gas-phase reaction SiH3OCH3 → SiH2OCH3 + H by PBE0-D3(BJ) (remark: not checked against measurements) → reaction enthalpy at 298 K 366.0 kJ/mol, reaction entropy at 298 K and 1 bar 123 J/(mol K)
gas-phase reaction CH3CH(CH3)NCHCHNC(CH2)CH3 → CH3CHNCHCHNC(CH2)CH3 + CH3 by RPBE//PBE0-D3(BJ) → reaction enthalpy at 298 K 239.4 kJ/mol
gas-phase reaction InH2Ph → InH + C6H6 by r2SCAN-D4//PBE0-D3(BJ) (remark: not checked against measurements) → reaction enthalpy at 298 K -7.1 kJ/mol
gas-phase reaction Rh(Me-amd)(cod) + H2 → RhH(cod) + HMe-amd, Me-amd: N,N'-dimethylacetamidinato, cod: 1,5-cyclooctadiene by PBE0-D3(BJ) (remark: not checked against measurements) → reaction enthalpy at 298 K 130.3 kJ/mol, reaction entropy at 298 K and 1 bar 73 J/(mol K)
gas-phase reaction GaEt3 + HF → GaEt2F + C2H6 by PBE0-D3(BJ) → reaction enthalpy at 298 K -123.8 kJ/mol, reaction entropy at 298 K and 1 bar 19 J/(mol K)
the gas-phase ligand exchange RuF5 + SiH2Cl2 → RuClF4 + SiH2ClF by CCSD(T)//ωB97X-D3(BJ) (remark: not checked against measurements) → reaction enthalpy at 298 K -118.3 kJ/mol
gas-phase reaction YBr3 + H2O → YBr2(OH) + HBr by ωB97M(2)//PBE0-D3(BJ) (remark: not checked against measurements) → reaction enthalpy at 298 K 38.1 kJ/mol
gas-phase ligand exchange Rh(CH2CHCHCH2)Cp + Al(CH3)3 → Rh(CH2CHCHCH2)(CH3) + Al(CH3)2Cp by PW6B95-D3(BJ)//ωB97X-D3(BJ) (remark: not checked against measurements) → reaction enthalpy at 298 K 177.8 kJ/mol
gas-phase reaction Co(EtCp)2 → Co(cyclo[C(CH2)CHCHCHCH])(EtCp) + CH3 by r2SCAN+rVV10//PBE0-D3(BJ) (remark: not checked against measurements; a ground state's spin is unsure) → reaction enthalpy at 298 K 220.3 kJ/mol
gas-phase reaction Ru(chd)(CO)2 + SiH3NHSiH3 → RuH(N(SiH3)2)(chd)(CO)2, second reactant: a molecular model of an imide bridge; surface modeled: silicon nitride; chd: 1,3-cyclohexadiene by PBE0-D3(BJ)//ωB97X-D3(BJ) (remark: not checked against measurements; the new group bends back onto the metal, which a surface may not allow; a species has a lower, rearranged form) → reaction enthalpy at 298 K -13.6 kJ/mol
gas-phase reaction SnH3(OiPr) → SnH4 + Me2CO by ωB97M-V//PBE0-D3(BJ) (remark: not checked against measurements) → reaction enthalpy at 298 K 59.2 kJ/mol, Gibbs energy of reaction at 298 K and 1 bar 16 kJ/mol, Gibbs energy of reaction at 500 K and 1 bar -14 kJ/mol, Gibbs energy of reaction at 700 K and 1 bar -43 kJ/mol
the gas-phase reaction Mo(OMe)6 → MoH(OMe)5 + HCHO by ωB97M-V//PBE0-D3(BJ) (remark: not checked against measurements) → reaction enthalpy at 298 K 164.1 kJ/mol, Gibbs energy of reaction at 298 K and 1 bar 113 kJ/mol, Gibbs energy of reaction at 500 K and 1 bar 78 kJ/mol, Gibbs energy of reaction at 700 K and 1 bar 44 kJ/mol